Simulation summary

At the r2SCAN+rVV10 level, the reaction C2H3O* → CH3* + CO* at a full inhibitor layer of acetic acid (bound by AcOH → C2H3O* + O* + ½ H2; 3.9 per nm²) on bare Mo(110) surface (supercell area of 1.54 nm²) shows a Bader partial charge on the reacting Mo atom in the transition-state structure of 0.72 e.